Calculated properties

[an optimally tuned hybrid (PBE-based)] cubic Sn2K2O3: tuned short-range Fock exchange fraction α = 44.3 %, spread Ω of the Wannier function used in the optimal tuning = 1.87 Å²
[DFT-r2SCAN] Ru3Pb3O11 [Pn-3]: average volume per atom = 12.6 A^3/atom
[DFT-r2SCAN] K2As3 [Fddd]: net magnetic moment μ = 0.00 Bohr magnetons per atom
[DFT-r2SCAN] Y5ZrN6 [P63/mmc] (remark: the magnetic order is undecided): largest site-resolved magnetic moment = 0.20 μ_B, magnetization = 0.00 T, magnitude of the spin polarisation P at the Fermi energy = 0.00 %, energy gain of the FM state over the most stable alternative spin configuration = -1 meV per magnetic atom
[DFT-r2SCAN] Al33Co14Ti12 [P4/mmm]: average volume per atom = 13.7 A^3/atom
[DFT-HSE06] GaAlN2 [I-42d]: calculated band gap Eg = 4.27 eV
[r2SCAN+rVV10] Cs12Br13 [P2/m]: net magnetic moment μ = 0.00 Bohr magnetons per atom
[r2SCAN+rVV10] In2SbAs [P212121]: density ρ = 5.77 g/cm3, atomization energy per atom = 2.99 eV per atom
[DFT-r2SCAN] LiPd [Pnma]: formation enthalpy = -0.33 eV per atom
[DFT-r2SCAN] PdTc [P-6m2]: density ρ = 11.80 g/cm3, atomization energy per atom = 5.06 eV per atom, electronic DOS g(EF) = 1.095 per eV per atom
[DFT-r2SCAN] Al2CO [Pna21], (100) surface (remark: on (100), N next to Al, H to C): r2SCAN dissociative adsorption energy of NH3 (adjacent fragments) = -3.87 eV
[DFT-r2SCAN] Zr2In2Sc2N3 [P-3m1], non-spin-polarized: formation enthalpy = -1.43 eV per atom
[r2SCAN+U] cesium titanium trichloride [Pm-3m]: calculated band gap Eg = 2.02 eV
[DFT-r2SCAN] beryllium aluminate [Pnma]: formation energy with respect to competing phases = -17 meV per atom
[DFT-r2SCAN] CeSc8Ge2S8 [P2/m]: density ρ = 3.86 g/cm3, atomization energy per atom = 5.49 eV per atom, electronic DOS g(EF) = 0.367 per eV per atom
[PET-MAD] MgY2O2Se2 [R-3m], (11-20) surface plane: ΔE_ads of undissociated H2 (relaxed and computed with an ML potential) = -0.17 eV